First-principles data

- Sc5Sb4Te [I4/m]: WC density of states within about 0.2 eV of the Fermi level 0.281 states/eV per atom
- Hf$_{2}$Ge [#140]: r²SCAN+SOC density of states within about 0.2 eV of the Fermi level 0.368 states/eV per atom
- Rh$_{2}$NiAl$_{4}$ [#166]: TM density of states within about 0.2 eV of the Fermi level 0.301 states/eV per atom
- Mn5Hg [Cmmm]: GGA-PBEsol density of states within about 0.2 eV of the Fermi level 0.971 states/eV per atom, spin polarisation near the Fermi level 12.98 %, shear modulus (Hill average) 98.37 GPa, Young's modulus (Hill average) 250.5 GPa, largest spin moment on one atom 3.280 μB, Poisson's ratio (Hill average) 0.273
- Ti2W5 [Fmmm], -2.25% biaxial strain in the (001) plane: GGA-PBEsol density of states within about 0.2 eV of the Fermi level 0.894 states/eV per atom, energy relative to the unstrained cell 23.59 meV/atom, mean in-plane stress, positive in tension -10.94 GPa
- Sn$_{3}$S$_{4}$Te$_{2}$ [#156], keeping the Zr$_{3}$S$_{4}$Te$_{2}$ lattice: LDA density of states within about 0.2 eV of the Fermi level 0.277 states/eV per atom
- UMn2Ge2 [I4/mmm], +3.6% biaxial strain in the (001) plane, other dimensions held: r²SCAN density of states within about 0.2 eV of the Fermi level 0.600 states/eV per atom, spin polarisation near the Fermi level -6.96 %, largest spin moment on one atom 3.869 μB
- LaCuGa$_{3}$ [#107], uniaxial strain ε = +1% along [110]: r²SCAN density of states within about 0.2 eV of the Fermi level 0.311 states/eV per atom, energy relative to the unstrained cell 0.646 meV/atom, uniaxial stress, positive in tension 1.146 GPa
- GaMnIr2 [P4/mmm]: WC density of states within about 0.2 eV of the Fermi level 0.433 states/eV per atom, mean Fermi velocity 3.029 10⁵ m/s, spin polarisation near the Fermi level 91.88 %, largest spin moment on one atom 3.277 μB
- NbRu2Zn [Fm-3m], on the lattice of WRu2Zn: GGA-PBEsol density of states within about 0.2 eV of the Fermi level 0.845 states/eV per atom, mean Fermi velocity 3.629 10⁵ m/s, shear modulus (Hill average) 97.05 GPa, Young's modulus (Hill average) 260.6 GPa, elastic constant C11 362.0 GPa, elastic constant C12 232.4 GPa
- InB4N2Sb3 [R3m]: rev-vdW-DF2 density of states within about 0.2 eV of the Fermi level 0.175 states/eV per atom
- TaIrNi$_{2}$ [#123], keeping the TaCoNi$_{2}$ lattice: GGA-PBEsol density of states within about 0.2 eV of the Fermi level 0.245 states/eV per atom, mean Fermi velocity 3.254 10⁵ m/s, shear modulus (Hill average) 181.1 GPa, Young's modulus (Hill average) 474.7 GPa, elastic constant C11 612.1 GPa, elastic constant C12 413.4 GPa
- NbV$_{4}$Ni [#216]: r²SCAN density of states within about 0.2 eV of the Fermi level 1.360 states/eV per atom
- Ge$_{3}$SiC$_{2}$ [#8], under 5 GPa pressure: GGA-PBEsol density of states within about 0.2 eV of the Fermi level 0.125 states/eV per atom
- IrGa [R-3m]: HSE density of states within about 0.2 eV of the Fermi level 0.448 states/eV per atom, mean Fermi velocity 8.432 10⁵ m/s
- TiTa$_{2}$Ge$_{6}$ [#21], uniaxial strain ε = +2.4% along [001]: r²SCAN density of states within about 0.2 eV of the Fermi level 0.262 states/eV per atom, uniaxial stress, positive in tension 8.067 GPa
- Heusler MnCo$_{2}$Si [#225]: LDA (remark: doubtful: the average over energy may be far from the value at the Fermi level itself, and can even change the other way) density of states within about 0.2 eV of the Fermi level 0.372 states/eV per atom, mean Fermi velocity 4.376 10⁵ m/s, spin polarisation near the Fermi level 55.49 %
- Ga$_{4}$Se$_{3}$S$_{2}$ [#12]: LAK density of states within about 0.2 eV of the Fermi level 0.184 states/eV per atom
- WIr2 [C2/m], on the lattice of WCo2: HISS density of states within about 0.2 eV of the Fermi level 0.438 states/eV per atom
- Zr$_{2}$Al$_{3}$ [#43], (001) biaxial strain, ε = -3%: r²SCAN density of states within about 0.2 eV of the Fermi level 0.495 states/eV per atom, energy relative to the unstrained cell 27.34 meV/atom, mean in-plane stress, positive in tension -8.207 GPa
- URhSb [#216]: BEEF-vdW density of states within about 0.2 eV of the Fermi level 2.323 states/eV per atom, mean Fermi velocity 0.602 10⁵ m/s, spin polarisation near the Fermi level 98.11 %, shear modulus (Hill average) 35.86 GPa, Young's modulus (Hill average) 96.70 GPa, elastic constant C11 170.4 GPa
- AuAlTeSe [#99], under 4 GPa pressure: GGA-PBEsol density of states within about 0.2 eV of the Fermi level 0.231 states/eV per atom
- ZrAgGe [#139]: OFR2 density of states within about 0.2 eV of the Fermi level 0.273 states/eV per atom
- FeRhPdMn [#119], under 3 GPa pressure: r²SCAN (remark: doubtful: it relaxed to a cell whose proportions differ from the given one's by over 8%) density of states within about 0.2 eV of the Fermi level 0.418 states/eV per atom, mean Fermi velocity 4.757 10⁵ m/s, spin polarisation near the Fermi level 23.20 %, largest spin moment on one atom 4.002 μB